Simulation summary

formula, symmetry, case, theory, work function [eV]
ScHfGe, I4/mmm, (001) surface, r²SCAN, 3.13
KPtGa6, "P4/mmm, tetragonal", (102) surface plane, r²SCAN, 3.80
Sc2W5B7, Cmcm, (111) surface, r²SCAN, 4.40
FeHfTe, "F-43m, cubic", "(110) surface plane, nonmagnetic calculation", r²SCAN, 3.58
Pd5Tl3, Cmcm, (100) surface, r²SCAN, 4.41
Cu6BN, "P-3m1, trigonal", (0001) surface plane, r²SCAN, 4.14
MoAs2S, "P-1, triclinic", (001) surface plane, r²SCAN, 4.65
Mg3In4, Cmmm, (131) surface, r2SCAN+rVV10, 3.85
La2Ni2S, "R-3m, rhombohedral", "(0001) surface plane, nonmagnetic calculation", PBEsol, 4.36
Nb3O7, "P2_1/m, monoclinic", (100) surface plane, r2SCAN+rVV10, 4.18
IrSn2, "Cmce, orthorhombic", (210) surface plane, r²SCAN, 4.57
MnP-type ZrTe, "Pnma, orthorhombic", (101) surface plane, r²SCAN, 3.75
Ga2IrO6, "Pnnm, orthorhombic", (100) surface plane, r²SCAN, 7.04
ThTcGaH2, "Cmcm, orthorhombic", (011) surface plane, r²SCAN, 3.82
Zr4NbSi4, "Pnma, orthorhombic", (101) surface plane, r²SCAN, 3.97
Ti7Cd2Ga2B8, "Pmn2_1, orthorhombic", (010) surface plane, r²SCAN, 4.54